Sr2Zn7In (P-4m2) by r²SCAN -> Im ε_inter at ħω = 0.5 eV 64, Im ε_inter at ħω = 0.75 eV 39, Im ε_inter at ħω = 1 eV 29, Im ε_inter at ħω = 1.25 eV 23, Im ε_inter at ħω = 1.5 eV 20, Im ε_inter at ħω = 2 eV 17